When SnGeSi2Se8 (space group Imm2) is calculated with DFT (PBEsol), the density of states within about 0.4 eV of the Fermi level is 0.406 states/eV per atom.
We ran DFT (PBE) on hexagonal Li3P (space group P63/mmc) (+1% biaxial strain in the (11-20) plane) and found that its energy relative to the unstrained cell is 0.875 meV/atom and its mean in-plane stress, positive in tension is 0.962 GPa.